DFT (PBE) predicts that Al3Cu3Ni2 (P4mm, No. 99) has a density of states within about 0.2 eV of the Fermi level of 0.396 states/eV per atom.
RPBE gives C3Hf2NTi2 (R-3m, No. 166) (+2% isotropic strain within the (0001) plane) a theoretical band gap of 0.00 eV.
rVV10 gives ordered W0.5Mo0.5Se2 (P-6m2, No. 187) a lowest optical phonon at the zone centre (negative if imaginary) of 22.44 cm⁻¹.
DFT (PBEsol) predicts that Mg2CrSeO8 (Amm2) has a formation energy of -1.86 eV per atom.